Calculated properties

Bi7AuGe8Te20 (Cm, no. 8) was studied in r²SCAN+rVV10, where its calculated E_gap equals 0.22 eV.